Simulation summary

Calculations on Na6BeS4 in P63mc with DFT (r2SCAN) yield an effective mass of electrons of 0.41 m_e.
Calculations on Sc3GaO in Cmcm with DFT (r2SCAN) yield a shear modulus G of 76.1 GPa, an E of 185 GPa, a Poisson's ratio (μ) of 0.21, a mass density of 4.40 g/cm^3, a K of 107 GPa and a universal anisotropy index A^U of 0.11.
With r2SCAN+rVV10, we obtain for CsCuZrTeSe2 in Cmcm a D(E_F) with spin-orbit interaction of 0.03 per eV per atom.
Calculations on PmOI in P4/nmm with r2SCAN+rVV10 yield a 5d-projected electron count per Pm site in the occupied bands of 1.4, a band center ε_5d − E_VBM of occupied Pm states of -2.75 eV, a 2p-projected electron count per O site in the occupied bands of 4.8, a band center ε_2p − E_VBM of occupied O states of -2.44 eV, a 5p-projected electron count per I site in the occupied bands of 5.4 and a band center ε_5p − E_VBM of occupied I states of -1.29 eV.
With r2SCAN+rVV10, we obtain for C4H18N2O9P2 in P-1 a m_e* (DOS) of 1.0 m_e, an effective density of states at the conduction band edge at room temperature of 2.5e+19 cm⁻³, a spacing of the two lowest CBs of 1.13 eV, a hole mass of 12 m_e, a m_h* (DOS) of 8.7 m_e and a valence band effective density of states N_v at room temperature of 6.4e+20 cm⁻³.
Calculations on BaMnPdAs2 in I-4m2 with DFT (r2SCAN) yield a nearest-neighbour Mn–As distance of 2.53 Å, a nearest-neighbour Pd–As distance of 2.53 Å and a nearest-neighbour Ba–As distance of 3.48 Å.
Calculations on CsRbMoS4 in P21/m with r2SCAN+rVV10 yield a formation energy of -1.2 eV per atom.
Calculations on C12H16N3O2 in C2/c with r2SCAN+rVV10 yield a mean atomic volume of 8 A^3/atom.
With DFT (r2SCAN), we obtain for Ba2Ag3AuIn4 in P-4m2 an imaginary part of the interband dielectric function at 0.5 eV of 70, an imaginary part of the interband dielectric function at 0.75 eV of 36, an imaginary part of the interband dielectric function at 1 eV of 33, an imaginary part of the interband dielectric function at 1.25 eV of 31, an imaginary part of the interband dielectric function at 1.5 eV of 23 and an imaginary part of the interband dielectric function at 2 eV of 12.
Calculations on RbGdHgSe3 in Cmcm with r2SCAN+rVV10 shifted to the HSE06 gap yield a refractive index along the a axis at 589 nm of 2.73, a n_b(589 nm) of 2.55 and a RI at 589 nm (along c) of 2.81.
With r2SCAN+rVV10, we obtain for Rb2Ag2USe4 in C2/m an effective mass of electrons of 8.40 m_e.
With DFT (r2SCAN), we obtain for Ba2YSnO6 in Fm-3m an oxygen site moment of 0.17 μB.
Calculations on La6Sb3AsP2 in C2/m with hybrid DFT (HSE06) yield a computed band gap E_g of 0.0 eV.
Calculations on NaAg3O2 in Ibam with DFT (r2SCAN) yield an energy offset between the first and second valence bands of 0.03 eV.
Calculations on Sb2Te3 in Fdd2 with r2SCAN+rVV10 yield a Bader partial charge averaged over Sb sites of 0.56 e and a Bader partial charge averaged over Te sites of -0.37 e.
With r2SCAN+rVV10, we obtain for Np(BH4)4 in P42/nmc a nearest-neighbour B–H distance of 1.19 Å and a nearest-neighbour Np–H distance of 2.25 Å.